DFT results

| formula | space group | case | method | result | experimental value |
|---|---|---|---|---|---|
| Tl<sub>2</sub>Ru<sub>2</sub>O<sub>7</sub> | Fd-3m, cubic | - | r²SCAN | density 9.00 g/cm³; energy above competing phases -6 meV/atom; cohesive energy 4.37 eV/atom | - |
| Cu<sub>7</sub>Zn<sub>5</sub> | P-1, triclinic | - | r²SCAN | density 8.70 g/cm³; energy above competing phases 10 meV/atom; cohesive energy 2.97 eV/atom; states at Fermi level 0.25 per eV per atom | - |
| Ge<sub>2</sub>Se<sub>3</sub> | R-3m, rhombohedral | - | r²SCAN+rVV10 | density 5.74 g/cm³; energy above competing phases 75 meV/atom; cohesive energy 3.45 eV/atom; states at Fermi level 0.44 per eV per atom | - |
| Li<sub>4</sub>Sn<sub>3</sub>O<sub>8</sub> | P4<sub>1</sub>32, cubic | - | r²SCAN | density 5.24 g/cm³; energy above competing phases 48 meV/atom; cohesive energy 4.56 eV/atom | - |
| Y<sub>4</sub>Se<sub>3</sub>S | Cmmm, orthorhombic | - | r²SCAN | density 5.57 g/cm³; energy above competing phases 4 meV/atom; cohesive energy 5.46 eV/atom; states at Fermi level 0.37 per eV per atom | - |
| Ba<sub>4</sub>As<sub>3</sub> | I-43d, cubic | - | r²SCAN+rVV10 | density 5.28 g/cm³; energy above competing phases 42 meV/atom; cohesive energy 3.91 eV/atom; states at Fermi level 1.16 per eV per atom | - |
| Ba<sub>2</sub>MoO<sub>4</sub> | I4/mmm, tetragonal | - | r²SCAN+rVV10 | density 6.65 g/cm³; energy above competing phases -9 meV/atom; cohesive energy 5.90 eV/atom; states at Fermi level 0.19 per eV per atom | - |
| Cu2SiSe3 | Cc | - | r²SCAN+rVV10 | density 5.32 g/cm³; energy above competing phases 17 meV/atom; cohesive energy 3.87 eV/atom | density 5.237 g/cm³ (β, monoclinic, X-ray density) |
| Y<sub>2</sub>AlTe | Cmcm, orthorhombic | - | r²SCAN | density 5.05 g/cm³; energy above competing phases -19 meV/atom; cohesive energy 4.59 eV/atom; states at Fermi level 0.61 per eV per atom | - |
| Al2MoO6 | P42/mnm | - | r²SCAN+U | density 4.73 g/cm³; energy above competing phases 51 meV/atom | - |
| Fe7Co2 | P-3m1 | - | rev-vdW-DF2 | density 8.31 g/cm³; energy above competing phases 3 meV/atom; states at Fermi level 0.48 per eV per atom | - |
| Co<sub>3</sub>CdN | Pm-3m, cubic | - | r²SCAN | density 9.02 g/cm³; energy above competing phases 77 meV/atom; cohesive energy 3.93 eV/atom; states at Fermi level 0.55 per eV per atom | - |
| Mo<sub>5</sub>Be<sub>2</sub>B<sub>4</sub> | Cmmm, orthorhombic | - | r²SCAN | density 8.01 g/cm³; energy above competing phases 30 meV/atom; cohesive energy 5.94 eV/atom; states at Fermi level 0.34 per eV per atom | - |
| ZrSn<sub>4</sub>O<sub>10</sub> | P-1, triclinic | - | r²SCAN | density 6.55 g/cm³; energy above competing phases 28 meV/atom; cohesive energy 5.36 eV/atom | - |
| TiNb<sub>4</sub>C<sub>4</sub> | C2/m, monoclinic | - | r²SCAN | density 7.12 g/cm³; energy above competing phases 0 meV/atom; cohesive energy 7.51 eV/atom; states at Fermi level 0.37 per eV per atom | - |
| Pt<sub>2</sub>ZnIn<sub>2</sub> | P-3m1, trigonal | - | r²SCAN | density 12.25 g/cm³; energy above competing phases 30 meV/atom; cohesive energy 4.11 eV/atom; states at Fermi level 0.28 per eV per atom | - |
| Sc<sub>2</sub>AsSe | R-3m, rhombohedral | - | PBEsol | density 5.12 g/cm³; energy above competing phases 7 meV/atom; states at Fermi level 0.41 per eV per atom | - |
| Nb36OsSi23 | Pmm2 | - | r²SCAN | density 7.25 g/cm³; energy above competing phases 51 meV/atom; cohesive energy 6.46 eV/atom; states at Fermi level 0.56 per eV per atom | - |
| Cu<sub>2</sub>CdGeTeS<sub>3</sub> | Cm, monoclinic | - | r²SCAN | density 5.11 g/cm³; energy above competing phases 41 meV/atom; cohesive energy 3.39 eV/atom | - |
| Rb2Pb2Te3 | C2/c | - | r²SCAN+rVV10 | density 5.65 g/cm³; energy above competing phases 6 meV/atom; cohesive energy 2.98 eV/atom | - |
| UFe2Si2 | I4/mmm | ISPIN = 1 | r²SCAN | density 9.52 g/cm³; cohesive energy 5.17 eV/atom; states at Fermi level 0.415 per eV per atom | - |
| Zr<sub>2</sub>S<sub>3</sub> | C2/m, monoclinic | - | r²SCAN | density 4.51 g/cm³; energy above competing phases -12 meV/atom; cohesive energy 5.92 eV/atom; states at Fermi level 0.47 per eV per atom | Zr2S3 (phase not stated): density 4.29 g/cm³ |
| Zr2CO | R-3m | - | r²SCAN | density 6.90 g/cm³; cohesive energy 7.43 eV/atom; states at Fermi level 0.26 per eV per atom | - |
| Zr<sub>6</sub>CO<sub>2</sub> | P-31m, trigonal | - | r²SCAN+rVV10 | density 6.76 g/cm³; energy above competing phases 71 meV/atom; cohesive energy 7.03 eV/atom; states at Fermi level 0.82 per eV per atom | - |